NaGeI3 (P21/m) | DFT (PBE) | crystal density 3.789 g/cm3 | nearest-neighbor distance averaged over all atoms 2.866 Å | a-axis length 6.671 Å | lattice constant b 8.596 Å | c lattice constant 7.941 Å | angle between the a and c axes of the conventional cell 113.5 °
Bi₃SbTe₆, nanosheet, biaxial in-plane strain ε = +3.2% | DFT (PBEsol) | strain energy E_s 13.94 meV atom⁻¹ | mean in-plane stress (σ_xx + σ_yy)/2 (negative in compression) 2.041 N/m
TiSeTe, sheet | optB88-vdW (remark: doubtful: it includes the strain energy of another functional's geometry) | E_f -0.91 eV atom⁻¹
orthorhombic Ba₃LaAs₂ (#71) | MACE-MPA-0 (machine-learned potential) | K_0 29 GPa
LiPdCu (Imma) | DFT (PBEsol) | K_0 102 GPa
tetragonal Cd₂HgS₃ (#119), (001)-plane biaxial strain: +1% | HSE06@PBE (remark: doubtful: the k-mesh, or the interpolation on it, may be too coarse) | theoretical smallest direct gap 1.312 eV
tetragonal Hf₄Mn₄P₇ (#139) | DFT (PBE) | net magnetization 0.27 μB per atom
monoclinic In₇P₄As₃ (#8), (001)-plane biaxial strain: -1.2% | PBEsol+D3(BJ) | cell volume per atom 25.8 A^3/atom